Compound & Case & Theory & Remark & ETS relative to the separated reactants [eV] & Barrier height measured from the adsorbed state [eV] \\
\hline
dried amorphous SiO2, with strained, exposed Si and 1.4 free OH per nm² & reaction Hf(NMe2)4 → HfC4H12N2* + C2H6N* + C2H6N* (Hf(NMe2)4 = tetrakis(dimethylamido)hafnium) at a full inhibitor layer of butanethiol (bound by BuSH → C4H9S* + H*; 0.7 per nm²), 1.45 nm² cell & ωB97M-V//r2SCAN+rVV10 & not checked against measurements; an unconfirmed saddle; one patch of a glass that a learned potential made; the slab has a lower form & -1.39 & 0.87 \\